crystal, symmetry, system, functional, remark, result, expt.
rhombohedral ZrHfAl4C5, R3m, "V_Al^0 (site 2 of 4), 33-atom cell, chemical potentials of the pure elements", DFT-PBEsol, -, formation energy 5.9 eV, -
rhombohedral Al2ScGaO6, R3, -, MACE-MPA-0 (machine-learned potential), -, bulk modulus 198 GPa, -
TiSi3O8, Immm, -, DFT-r2SCAN, -, mean distance from Si to its 6 nearest neighbours 1.800 Å, -
orthorhombic PtTiSi, Pnma, "V_Ti^0, periodic cell with 24 atoms", DFT-PBE, -, mean outward shift of the defect site's first shell of neighbours -0.016 Å; largest shift of a host atom 0.114 Å, -
trigonal PbIn12Sr6As11, P31m, -, SCAN, "doubtful: the moment doesn't fit the electron count, so bands are partly filled on this k-mesh", largest spin moment on one atom 0.116 μB, -
(11-20) trigonal Ga2AsSb surface, P3m1, 4.2 Å thick film, DFT-r2SCAN, -, ionization potential 5.5 eV, -
roquesite (InCuS2), -, "(110) surface, 7.8 Å thick film", DFT (LDA), -, electron affinity 4.7 eV, "InCuS2 (chalcopyrite, I-42d): electron affinity = 4.04 eV"
ZrN, P63/mmc, "C substituting for N, under +0.8% of biaxial strain in the (0001) plane, 1 in 18", vdW-DF-C09, doubtful: it includes the strain energy of another functional's geometry, substitution energy 2.7 eV, -